Computed values

low-density non-crystalline InGaZnO4 (mass density 4.75 g/cm³), Zn atom (neighbours O at 1.90, 1.94, 1.95 and 2.25 Å; nearest metal Ga at 3.06 Å; 2.4 Å from the defect) at interstitial H (charge +1; as a hydroxyl; nearest metals Zn at 2.4 Å, Zn at 2.4 Å, Ga at 2.7 Å, In at 2.9 Å and Zn at 3.4 Å) by DFT-r2SCAN (remark: such values missed their lab check; a learned potential made the glass) → quadrupole coupling C_Q of ⁶⁷Zn 27.7 MHz, field-gradient asymmetry η 0.41